Calculated properties

- BaSi7P10 [P1], +1.6% biaxial strain in the (001) plane, other dimensions held: GGA-PBEsol (remark: doubtful) orientationally averaged effective hole mass (harmonic average) 1.027 mₑ